compound  symmetry  method  volume [Å³ per atom]
trigonal AuInSb  P3m1  r²SCAN+rVV10  24.2
monoclinic LiCa2Fe2N3  C2/c  r2SCAN meta-GGA  13.6
Ga4AlSb5  R3m  r²SCAN+rVV10  28.6
monoclinic BaPt2GeSb  P21/m  r2SCAN meta-GGA  22.7
cubic Sr4Fe3ReO12  Im-3m  r²SCAN+U  12.3
monoclinic Co5Ge3  C2/c  r2SCAN meta-GGA  12.1
orthorhombic Sr3Al2Si3  Cmcm  r2SCAN meta-GGA  25.7
orthorhombic Hf2ZrIrAu2Al3  Amm2  r2SCAN meta-GGA  17.9
tetragonal La5Cu4GaAl15  I4mm  r2SCAN meta-GGA  19.8
monoclinic Cs2Cu2ThTe4  C2/m  r²SCAN+rVV10  33.7
trigonal Cs3Na2AgF9  P-3m1  r2SCAN meta-GGA  17.8
orthorhombic RaEu2NiO5  Immm  r²SCAN+U  14.5
monoclinic HfZrIr2As2  Pm  r2SCAN meta-GGA  19.0
triclinic C12H14BrCuN2  P-1  r²SCAN+rVV10  9.7
La8FeSn2  C2/m  r2SCAN meta-GGA  31.3
triclinic C36H26Br2N2O8  P-1  r²SCAN+rVV10  10.0
PbBiPuO6  P-31c  r²SCAN+U  16.4
Ba4Se2BrCl  P2/m  r²SCAN+rVV10  34.5
rhombohedral TlSc(BO3)2  R-3  r2SCAN meta-GGA  10.7
monoclinic CsNaThTe3  P21/m  r²SCAN+rVV10  41.0
orthorhombic Ta2Cr4Si5  Ibam  r2SCAN meta-GGA  13.0
tetragonal La4GeTe3  I4/mmm  r²SCAN+rVV10  33.1
rhombohedral Mg4TiNb3N8  R-3m  r2SCAN meta-GGA  10.3
tetragonal LaCo2B2  I4/mmm  r2SCAN meta-GGA  13.2
tetragonal AuSn5Se4  I4/mmm  r²SCAN+rVV10  25.6
K2SiS4  C2/m  r²SCAN+rVV10  25.9
monoclinic LiHoW2O8  P2/c  r2SCAN meta-GGA  12.0
monoclinic Rb2TiF8  C2/m  r2SCAN meta-GGA  17.9
AcAlTeO6  P-31c  r2SCAN meta-GGA  13.6
Y12Ni6Ge  Im-3  r2SCAN meta-GGA  23.8
LaPdSn  Pnma  r2SCAN meta-GGA  24.6
Sc8PtAl2  Immm  r2SCAN meta-GGA  21.6